Computed values

HSE06 predicts that the Nb_{Hf}–Si_{Hf} center in m-hafnium oxide (charge -1, spin 1, about C1 symmetry, nucleus: Hf with 7 O at 2.05 to 2.27 Å, 3.46 Å from the atom with the most spin) (remark: hardly checked against measurements for such a metal; the isotropic part lacks core polarization) has a principal ¹⁷⁷Hf hyperfine value (smallest in size) of 4.99 MHz, a principal ¹⁷⁷Hf hyperfine value (middle in size) of 5.35 MHz and a principal ¹⁷⁷Hf hyperfine value (largest in size) of 5.54 MHz.